Simulation summary

Crystal & Space group & Functional & Remark & Calculated E$_g$^dir [eV] \\
\hline
AgBiSe2 & Pnma & HSE06 & - & 1.64 \\
hexagonal ZnNaAs & P-6m2, #187 & r2SCAN & - & 0.78 \\
BaCaZr₂O₆ & Cmcm & HSE06 & - & 5.03 \\
LiDyO2 & Pnma & HSE06 & 4f levels left out & 6.40 \\